We ran r2SCAN on orthorhombic Ac-Pd-Al compound AcPd2Al5 [Immm, No. 71] and found that its ρ_calc is 6.22 g/cm3, its energy relative to the most stable decomposition products is -25 meV per atom, its E_coh per atom is 4.44 eV/atom and its electronic DOS g(E_F) is 0.29 per eV per atom.

When orthorhombic Pb31RuSe32 (lead ruthenium selenide) [Fmm2, No. 42] is calculated with r²SCAN+rVV10, the ρ_calc is 8.21 g/cm3, the energy relative to the most stable decomposition products is 40 meV per atom and the E_coh per atom is 3.58 eV/atom.

When Li2Pd3Cu3 [Pmmm] is calculated with r2SCAN, the ρ_calc is 8.56 g/cm3, the energy relative to the most stable decomposition products is 8 meV per atom, the E_coh per atom is 3.64 eV/atom and the electronic DOS g(E_F) is 0.23 per eV per atom.

When tetragonal Y-Nb-Ga compound YNb2Ga4 [I4/mmm, No. 139] is calculated with r2SCAN, the ρ_calc is 7.32 g/cm3, the energy relative to the most stable decomposition products is 26 meV per atom, the E_coh per atom is 4.60 eV/atom and the electronic DOS g(E_F) is 0.37 per eV per atom.